Calculated properties

r2SCAN meta-GGA run on Ag3Ni12Pd (No. 123) finished: magnetization M = 0.5 μ_B/atom
rMS-RPBEl run on Co2W (No. 12), at 6 gigapascals finished: density of states within about 0.2 eV of the Fermi energy = 1.006 states/eV per atom